Q: What does HSE06 give for BaBe2Ge2O7 (Pmn21)?
A: The theoretical band gap Eg is 6.08 eV.

Q: What does r²SCAN give for La2Au6Si3 (P-62m)?
A: The interband contribution to ε2 at 3 eV is 12 and the interband contribution to ε2 at 5 eV is 7.3.